Computed values

Compound, Space group, Functional, Remark, Result
Na2Mn2(C2O4)(SO3)2·2H2O, C2/c, r²SCAN+U+rVV10, -, bulk modulus 54 GPa
CaLa3As4, Pm-3m, r²SCAN+rVV10, "metallic, and in good metals electrons carry most of the heat", bulk over shear modulus 2.18; longitudinal sound speed 4.40 km/s; transverse sound speed 2.35 km/s; mean sound speed 2.62 km/s; Debye temperature 254 K; minimum lattice thermal conductivity 0.54 W/(m K)